Computed values

Task: estimate the r2SCAN + SOC result for CrCo2Pt3 intermetallic (Cmmm, No. 65).
Answer: MCA constant 1.92 MJ/m³, E_MAE 0.33 meV per magnetic atom, magnetocrystalline anisotropy field μ₀H_A 7.3 T, hardness parameter κ 2.36, theoretical limit of the magnetic energy product (BH)_max 86 kJ/m³ and magnetization due to electron spin 0.66 T

Q: What does r2SCAN meta-GGA give for Sr3In3Al2 (Cmcm)?
A: The absorptive part ε2 of the interband dielectric function averaged from 800 to 2500 nm is 24.